{"formula": "tetragonal Ni2SSe", "sg": "P-4m2", "xc": "LAK", "remark": "doubtful: the gap is so narrow that the bands may be crossed or inverted", "computed E_g [eV]": 0.12}
{"formula": "cubic YB6", "sg": "Pm-3m", "xc": "sX-LDA", "computed E_g [eV]": 0.00}